Computed values

[r²SCAN] hexagonal MnIr₃ (space group P6₃/mmc, No. 194): current spin polarization P (majority minus minority) = 0.00 %, minimum plasma energy ħω_p over all directions = 2.74 eV, maximum directional plasma frequency ωp,max = 3.74 eV, ρ0λ = 13.2 10⁻¹⁶ Ω m², resistivity–mean free path product along the most favorable axis = 9.0 10⁻¹⁶ Ω m², ρλ figure of merit along the least favorable axis = 17.1 10⁻¹⁶ Ω m²
[r²SCAN] melilite-type Ca₂MgGe₂O₇, (111) surface: specific surface energy = 1.05 J m⁻²
[r²SCAN] orthorhombic ditantalum silicide (Ta₂Si) (space group Fddd, No. 70), (113) surface: specific surface energy = 2.93 J m⁻²
[r²SCAN] orthorhombic ZrNiH₃ (space group Cmcm, No. 63): net spin moment = 0.00 μ_B/atom
[r²SCAN] orthorhombic CaZr₂N₃ (space group Pnma, No. 62): shear modulus = 150 GPa, Young's modulus of elasticity = 359 GPa
[r2SCAN+rVV10] HgBeS2 (space group I-42d): cell volume per atom = 19.0 A^3/atom
[r²SCAN] monoclinic Al₁₇Ge₆O₃₆(AsO₄) (space group Pm, No. 6), without spin polarization: calculated band-gap energy = 4.04 eV
[r2SCAN+rVV10] tetragonal CdZnTe₂ (space group I4̄2d, No. 122): density = 5.72 g/cm^3, E_hull (compound itself excluded from the hull) = 3 meV atom⁻¹, cohesive energy (E_coh) = 2.51 eV/atom